eulytite (Bi4Si3O12), platinum atom occupying a bismuth lattice site (Pt_Bi), substituted fraction x = 1/8; MACE-MPA-0+D3(BJ) (machine-learned potential); substitutional energy 4.99 eV
Cs4Re6Se13 (C2/c), Os substituting for Re (site 2 of 3), 1 in 12; AM05 (remark: doubtful: it includes the strain energy of another functional's geometry); substitutional energy 1.23 eV
TlSe-type In0.5Ga0.5Te (I4/mcm, tetragonal), copper atom occupying a gallium lattice site (Cu_Ga), substituted fraction x = 1/8; DFT-PBEsol; substitutional energy 0.98 eV
MgLa4Zn (P4/mmm), Ca substituting for Mg, 1 in 4; DFT (r2SCAN); substitutional energy 0.62 eV
AgCu4Sn (F-43m), Sb substituting for Sn, 1 in 4; SOGGA; substitutional energy 0.26 eV
Mg4IrZn (I4/mcm, tetragonal), platinum atom occupying an iridium lattice site (Pt_Ir), substituted fraction x = 1/8; hybrid DFT (HSE06); substitutional energy -0.91 eV
Fe3Pd13 (Amm2, orthorhombic), copper atom occupying a palladium lattice site (Cu_Pd) (site 3 of 7), substituted fraction x = 1/26; DFT (r2SCAN); substitutional energy 0.10 eV
SrPt2ZnIn (I-4m2, tetragonal), mercury atom occupying a zinc lattice site (Hg_Zn), substituted fraction x = 1/5; WC (remark: doubtful: it includes the strain energy of another functional's geometry); substitutional energy 0.08 eV
KAgCdSe2 (P-1, triclinic), copper atom occupying a silver lattice site (Cu_Ag) (site 2 of 2), substituted fraction x = 1/6; MACE-MPA-0 (machine-learned potential); substitutional energy 0.00 eV
Zr4AlN3 (P63/mmc, hexagonal), oxygen atom occupying a nitrogen lattice site (O_N) (site 1 of 2), substituted fraction x = 1/18; DFT (r2SCAN); substitutional energy -1.37 eV
KYIn2Cl6 (R3, rhombohedral), cadmium atom occupying an indium lattice site (Cd_In) (site 2 of 2), substituted fraction x = 1/6; DFT-PBEsol; substitutional energy 1.12 eV
bcc V, substitutional titanium dopant (Ti_V), substituted fraction x = 1/32; PET-OMAD-S (machine-learned potential); substitutional energy 0.27 eV
Sc4Pt2NiZn (R-3m, rhombohedral), zirconium atom occupying a scandium lattice site (Zr_Sc) (14-fold site), substituted fraction x = 1/16; DFT (r2SCAN); substitutional energy 0.54 eV
InGa2N2As (P3m1, trigonal), europium atom occupying an indium lattice site (Eu_In) (site 2 of 2), substituted fraction x = 1/8; DFT (r2SCAN) (remark: doubtful); substitutional energy -1.72 eV
Al4Zr2C5 (R-3m), Cl substituting for C (next to 3 Al and 3 Zr), 1 in 20; AM05 (remark: doubtful: it includes the strain energy of another functional's geometry); substitutional energy -0.19 eV
Mn2SnS4 (Cmmm), P substituting for S (5-fold site), 1 in 16; DFT (r2SCAN); substitutional energy 2.27 eV
La2Ni3P4 (P-4m2, tetragonal), cobalt atom occupying a nickel lattice site (Co_Ni) (site 3 of 3), substituted fraction x = 1/12; DFT (LDA) (remark: doubtful: it includes the strain energy of another functional's geometry); substitutional energy 0.25 eV
CaNi3CuB (P6/mmm, hexagonal), cobalt atom occupying a copper lattice site (Co_Cu), substituted fraction x = 1/6; DFT-PBEsol; substitutional energy 0.84 eV
Ca3Pt4Zn7 (P-1, triclinic), aluminum atom occupying a zinc lattice site (Al_Zn) (next to 3 Pt and 5 Zn), substituted fraction x = 1/14; DFT (r2SCAN); substitutional energy -0.52 eV
ScV4Al8 (I4/mmm, tetragonal), silicon atom occupying an aluminum lattice site (Si_Al) (10-fold site), substituted fraction x = 1/16; DFT-PBEsol (remark: doubtful: it relaxed to a cell whose proportions differ from the given one's by over 8%); substitutional energy -0.59 eV
ordered CdS0.25Se0.75 (P3m1, trigonal), mercury atom occupying a cadmium lattice site (Hg_Cd) (site 3 of 8), substituted fraction x = 1/24; hybrid DFT (HSE06) (remark: doubtful: it includes the strain energy of another functional's geometry); substitutional energy 0.92 eV
CaSeO3 (P21/c, monoclinic), antimony atom occupying a selenium lattice site (Sb_Se), substituted fraction x = 1/8; r2SCAN+D4; substitutional energy 0.39 eV
Au3Cu (Pm-3m), Fe substituting for Cu, 1 in 8; DFT-PBEsol; substitutional energy 0.88 eV
YSi2 (P6/mmm, hexagonal), arsenic atom occupying a silicon lattice site (As_Si), substituted fraction x = 1/24; rMS-RPBEl (remark: doubtful: it includes the strain energy of another functional's geometry); substitutional energy -0.01 eV
NpSi3 (P4/mmm, tetragonal), strontium atom occupying a neptunium lattice site (Sr_Np), substituted fraction x = 1/8; DFT (r2SCAN) (remark: doubtful); substitutional energy 2.62 eV
ordered In0.25Al0.75N (P21, monoclinic), carbon atom occupying a nitrogen lattice site (C_N) (site 1 of 4), substituted fraction x = 1/16; PET-OMat-S (machine-learned potential); substitutional energy 4.10 eV
Mg3IrGa3Ge2 (P31m, trigonal), antimony atom occupying a germanium lattice site (Sb_Ge), substituted fraction x = 1/6; hybrid DFT (HSE06) (remark: doubtful: it includes the strain energy of another functional's geometry); substitutional energy -0.17 eV
In5AlP6 (Pmm2, orthorhombic), germanium atom occupying an indium lattice site (Ge_In) (site 2 of 3), substituted fraction x = 1/10; DFT (r2SCAN) (remark: doubtful); substitutional energy 1.54 eV
Li2NiO6I (R3, rhombohedral), cobalt atom occupying a nickel lattice site (Co_Ni), substituted fraction x = 1/4; hybrid DFT (HSE06) (remark: doubtful: it includes the strain energy of another functional's geometry); substitutional energy -1.52 eV
La2ZnN2 (I4/mmm, tetragonal), aluminum atom occupying a zinc lattice site (Al_Zn), substituted fraction x = 1/5; DFT (r2SCAN); substitutional energy -0.85 eV
AgHg2InTe4 (I-42m, tetragonal), iodine atom occupying a tellurium lattice site (I_Te), substituted fraction x = 1/16; hybrid DFT (HSE06) (remark: doubtful); substitutional energy 0.62 eV
Ba3Pb5 (Cmcm, orthorhombic), silver atom occupying a lead lattice site (Ag_Pb) (11-fold site), substituted fraction x = 1/20; optB86b-vdW (remark: doubtful: it includes the strain energy of another functional's geometry); substitutional energy 0.88 eV